Calculated properties

Calculations on Hf5Co4Ni intermetallic (P4/mmm, no. 123) ((001) biaxial strain, ε = +3%) with LDA yield a net moment of 0.00 μB per atom.
With PBEsol, we obtain for CoNiIn (P3m1) (+2% biaxial strain in the (0001) plane) a net moment of 0.39 μB per atom.
With B3LYP, we obtain for MgFeF4 (magnesium iron fluoride) (Cmmm, no. 65) a net moment of 0.67 μB per atom.
Calculations on FeTe (iron telluride) (Cmme, no. 67) ((001) biaxial strain, ε = +2.4%) with LDA yield a net moment of 0.00 μB per atom.
With HSE03, we obtain for rock salt MnO (remark: not the ground state) a net moment of 2.50 μB per atom.
With PBE, we obtain for Mn3Ga intermetallic (Fm-3m, no. 225) (same cell size and shape as Mn3Si) a net moment of 0.72 μB per atom. In the lab, unstrained Mn3Ga (tetragonal D0_22, I4/mmm) shows a saturation moment per atom of 0.25 μB (approximate value).
With HSE06, we obtain for BaSrRu2O6 (Imm2) a net moment of 0.40 μB per atom.
Calculations on Ni with PBE+rVV10L yield a net moment of 0.62 μB per atom. As measured, Ni (Fm-3m) has a saturation moment per atom of 0.6 μB (fcc).